Computed values

## In3Se4 (R-3m), silver at the indium position (AgIn) (3-fold site), 1 in 12
r2SCAN+D3(BJ) results
electronic DOS in a window of about ±0.4 eV centered on the Fermi energy: 0.160 states/eV per atom

## AlCo2Zr2 (Immm), neutral zirconium monovacancy (VZr), 30-atom cell
r2SCAN results
electronic DOS in a window of about ±0.4 eV centered on the Fermi energy: 0.812 states/eV per atom

## Fe7Ni2Pt3 (P2/m), neutral nickel monovacancy (VNi), 24-atom cell
HSE06 results
remark: doubtful: the cells may be in different spin or electronic states, so their differences needn't come from the stated change
electronic DOS in a window of about ±0.4 eV centered on the Fermi energy: 0.278 states/eV per atom
near-EF spin polarization: -41.93 %
total magnetic moment per cell: 49.11 Bohr magnetons
maximum local spin moment: 3.408 Bohr magnetons

## CsBH4 (F-43m), (001) surface, 14.4 Å film
r2SCAN+rVV10 results
VBM depth below vacuum: 6.70 eV

## La4SbSe2S (Imma), (110) surface, 12.2 Å film
HISS results
workfunction: 2.51 eV

## CaYAu2Ga4 (Amm2), neutral Ga vacancy (site 1 of 2), 32-atom cell, from the pure elements
HSE06 results
remark: doubtful: it includes the strain energy of another functional's geometry
formation energy: 1.45 eV

## Al2C4Ta5Ti (P3m1), hafnium at the titanium position (HfTi), 1 in 4
r2SCAN+SOC results
remark: doubtful: it includes the strain energy of another functional's geometry
energy of substitution: 0.22 eV

## O12TaY6 (R-3)
MACE-MPA-0 (machine-learned potential) results
polycrystalline shear modulus in the Voigt-Reuss-Hill approximation: 64.82 GPa
VRH Young's modulus: 168.9 GPa
stiffness matrix element C11: 228.7 GPa
stiffness matrix element C12: 104.1 GPa
stiffness matrix element C13: 93.44 GPa
stiffness matrix element C33: 248.1 GPa

## GaSc2Te (Cmcm), (110) slab, 8.0 Å film
MS0 results
electronic DOS in a window of about ±0.2 eV centered on the Fermi energy: 0.850 states/eV per atom

## Cs2CrF6 (Fm-3m)
r2SCAN results
maximum local spin moment: 1.783 Bohr magnetons

## HfNZr (P3m1), oxygen at the nitrogen position (ON), 1 in 9
r2SCAN results
electronic DOS in a window of about ±0.4 eV centered on the Fermi energy: 0.643 states/eV per atom

## Pt3Sn2 (Cmcm), cadmium at the tin position (CdSn) (7-fold site), 1 in 12
PET-MAD-S 1.6 (machine-learned potential) results
energy of substitution: 0.92 eV

## F5Pd (C2/c), neutral fluorine monovacancy (VF) (site 2 of 3), 36-atom cell
HISS results
electronic DOS in a window of about ±0.4 eV centered on the Fermi energy: 0.423 states/eV per atom

## Br2I2Zr (P-1), neutral zirconium monovacancy (VZr), 30-atom cell, from the pure elements
r2SCAN+rVV10 results
remark: doubtful: it includes the strain energy of another functional's geometry
formation energy: 7.99 eV

## Ba3O6Sb (R-3)
LDA results
electronic DOS in a window of about ±0.4 eV centered on the Fermi energy: 0.795 states/eV per atom

## MoN3Y (Pmc2_1), (010) slab, 11.8 Å film
PBEsol results
VBM depth below vacuum: 5.12 eV

## In2Ni (Fddd)
AM05 results
remark: doubtful: it includes the strain energy of another functional's geometry
heat of formation: -0.12 eV per atom

## AgAsLi2Se4 (I-42m)
PET-MAD-S 1.6 (machine-learned potential) results
heat of formation: -0.59 eV per atom

## Bi2O2Se (I4/mmm), Cd substituting for Bi, 1 in 10
PBEsol results
energy of substitution: 1.11 eV

## AlAsInSb (R3m)
PBEsol results
mean atomic volume: 28.6 Å³/atom

## MgZr3C2 (P63/mmc), B substituting for C, 1 in 12
LDA results
electronic DOS in a window of about ±0.4 eV centered on the Fermi energy: 0.596 states/eV per atom

## AgCo (P-3m1), nickel at the cobalt position (NiCo) (3-fold site), 25% Ni
PBEsol+DMFT results
largest long-lived d-shell local moment in the paramagnetic state: 1.579 Bohr magnetons
max. d-shell μ_inst: 1.851 Bohr magnetons

## GdKNaO5Ta (P4/nmm), nitrogen at the oxygen position (NO) (6-fold site), 1 in 20
HSE06 results
calculated widest band gap in the vicinity of the Fermi level: 3.607 eV
calculated HOMO-LUMO energy gap ΔEHL: 1.210 eV
total magnetic moment per cell: 29 Bohr magnetons
maximum local spin moment: 6.841 Bohr magnetons

## Ag3Pt2Sc3 (P31m), neutral silver antisite on the platinum site (AgPt), 24-atom cell
HSE06 results
electronic DOS in a window of about ±0.4 eV centered on the Fermi energy: 0.483 states/eV per atom